Simulation summary

Zn2Cd5Te7 (space group Imm2) by GGA-PBEsol -> transverse speed of sound in a polycrystal 1.673 km/s, elastic Debye temperature 175.5 K
Co2Sn3Si (space group Pn-3m) by DFT-LDA -> transverse speed of sound in a polycrystal 2.196 km/s, elastic Debye temperature 286.0 K
Y2ScInN4 (space group Pmmm) by GGA-PBEsol -> transverse speed of sound in a polycrystal 4.390 km/s, elastic Debye temperature 612.4 K
LaY2Tl3Se6 (space group C2/m) by SevenNet-l3i5 (machine-learned potential) -> transverse speed of sound in a polycrystal 1.687 km/s, elastic Debye temperature 179.0 K
TaNb3Ni4Ga4 (space group P-43m) by SevenNet-l3i5 (machine-learned potential) -> transverse speed of sound in a polycrystal 1.729 km/s, elastic Debye temperature 233.4 K
AgBC4PN3 (space group R3m) by GGA-PBEsol -> transverse speed of sound in a polycrystal 1.477 km/s, elastic Debye temperature 184.7 K
Pd2RhAl3 (space group P-3m1) by PET-OMAD-S (machine-learned potential) -> transverse speed of sound in a polycrystal 2.101 km/s, elastic Debye temperature 295.7 K
TiAl (space group Pnma) by r2SCAN meta-GGA -> transverse speed of sound in a polycrystal 4.368 km/s, elastic Debye temperature 572.4 K
ScHOSe (space group P2_1/m) by GGA-PBEsol -> transverse speed of sound in a polycrystal 2.634 km/s, elastic Debye temperature 365.5 K
Ga4Sn2TeS (space group I-4) by GGA-PBEsol -> transverse speed of sound in a polycrystal 2.162 km/s, elastic Debye temperature 238.8 K
Zn2SiGePAs3 (space group P1) by MACE-MPA-0+D3(BJ) (machine-learned potential) -> transverse speed of sound in a polycrystal 2.589 km/s, elastic Debye temperature 311.7 K
Zr3Ge3Ta2C2 (space group Fmmm) by GGA-PBEsol -> transverse speed of sound in a polycrystal 2.084 km/s, elastic Debye temperature 276.1 K
ScInN2 (space group Pmmn) by GGA-PBEsol -> transverse speed of sound in a polycrystal 4.172 km/s, elastic Debye temperature 604.5 K
B4AsP3 (space group P6_3mc) by PET-MAD-S 1.6 (machine-learned potential) -> transverse speed of sound in a polycrystal 6.417 km/s, elastic Debye temperature 912.0 K
BaSrSi8O18 (space group P312) by SevenNet-0 (machine-learned potential) -> transverse speed of sound in a polycrystal 4.332 km/s, elastic Debye temperature 619.2 K
Ba3Sr3B2P2O6 (space group P-6m2) by GGA-PBEsol -> transverse speed of sound in a polycrystal 2.740 km/s, elastic Debye temperature 332.6 K
Ba3SrCu4Sb4 (space group C2/m) by SevenNet-l3i5 (machine-learned potential) -> transverse speed of sound in a polycrystal 1.812 km/s, elastic Debye temperature 196.6 K
In6Se3S (space group Pm) by PET-OMAD-S (machine-learned potential) -> transverse speed of sound in a polycrystal 1.609 km/s, elastic Debye temperature 183.1 K
Sr4Te2BrCl3 (space group Cm) by HSE06+D3(BJ) -> transverse speed of sound in a polycrystal 2.015 km/s, elastic Debye temperature 212.6 K
CaIn2PbI3Br3 (space group P1) by PET-OMat-S (machine-learned potential) -> transverse speed of sound in a polycrystal 1.087 km/s, elastic Debye temperature 104.5 K
MgCdSnSe2S (space group Cm) by GGA-PBEsol -> transverse speed of sound in a polycrystal 2.303 km/s, elastic Debye temperature 272.8 K
Ni2PtMn (space group P4/mmm) by HSE06 hybrid DFT -> transverse speed of sound in a polycrystal 2.420 km/s, elastic Debye temperature 339.6 K
Ti6Se5O (space group P-62m) by GGA-PBEsol -> transverse speed of sound in a polycrystal 3.725 km/s, elastic Debye temperature 494.3 K
Ni2AuAg3 (space group P4/mmm) by GGA-PBEsol -> transverse speed of sound in a polycrystal 1.871 km/s, elastic Debye temperature 257.3 K
KAgCdS2 (space group P2/c) by GGA-PBEsol -> transverse speed of sound in a polycrystal 1.445 km/s, elastic Debye temperature 163.6 K
LiCu3O2 (space group P2) by GGA-PBEsol -> transverse speed of sound in a polycrystal 1.383 km/s, elastic Debye temperature 203.1 K
Pt8NiAg (space group P2/m) by r2SCAN meta-GGA (remark: doubtful) -> transverse speed of sound in a polycrystal 1.895 km/s, elastic Debye temperature 257.4 K
HfMn2Pt9 (space group P-3m1) by r2SCAN meta-GGA -> transverse speed of sound in a polycrystal 2.268 km/s, elastic Debye temperature 304.2 K
Mo3Ag (space group P2/m) by GGA-PBEsol -> transverse speed of sound in a polycrystal 2.362 km/s, elastic Debye temperature 317.1 K
In4AsPBi2 (space group I-4) by GGA-PBEsol -> transverse speed of sound in a polycrystal 1.802 km/s, elastic Debye temperature 189.3 K
Ag2Ga2GeO6 (space group C2/m) by GGA-PBEsol -> transverse speed of sound in a polycrystal 2.445 km/s, elastic Debye temperature 351.8 K
Mg2Si2P3Sb (space group C2) by GGA-PBEsol -> transverse speed of sound in a polycrystal 3.039 km/s, elastic Debye temperature 358.2 K